{"formula": "Au3TaTe4", "sg": "I-42m, No. 121", "xc": "r²SCAN+rVV10", "density [g/cm³]": 8.79, "energy above competing phases [meV/atom]": 236, "cohesive energy [eV/atom]": 3.69}
{"formula": "MnCrTe2", "sg": "P42/mmc", "xc": "r²SCAN+rVV10", "density [g/cm³]": 4.96, "cohesive energy [eV/atom]": 3.36}
{"formula": "Pb2TiO4", "sg": "I4/mmm, No. 139", "xc": "DFT (r2SCAN)", "density [g/cm³]": 8.90, "cohesive energy [eV/atom]": 5.17}
{"formula": "SnSb2", "sg": "P-3m1, No. 164", "xc": "DFT (r2SCAN)", "density [g/cm³]": 6.91, "energy above competing phases [meV/atom]": 73, "cohesive energy [eV/atom]": 2.72, "states at Fermi level [per eV per atom]": 0.51}
{"formula": "YbTh(PO4)2", "sg": "Pc, No. 7", "xc": "DFT (r2SCAN)", "density [g/cm³]": 6.77, "energy above competing phases [meV/atom]": 2, "cohesive energy [eV/atom]": 6.30}
{"formula": "thallium indium disulfide-II", "sg": "R-3m, No. 166", "xc": "r²SCAN+rVV10", "density [g/cm³]": 6.69, "energy above competing phases [meV/atom]": -27, "cohesive energy [eV/atom]": 3.50}
{"formula": "Zr3Ru3As2P", "sg": "P-62m, No. 189", "xc": "DFT (r2SCAN)", "density [g/cm³]": 8.74, "energy above competing phases [meV/atom]": 2, "cohesive energy [eV/atom]": 6.05, "states at Fermi level [per eV per atom]": 0.68}
{"formula": "NaAsS2", "sg": "C2/c, No. 15", "measured": "NaAsS2 (monoclinic, P21/c): density = 2.86 g/cm³ (directly measured density)", "xc": "DFT (r2SCAN)", "density [g/cm³]": 2.98, "energy above competing phases [meV/atom]": 19}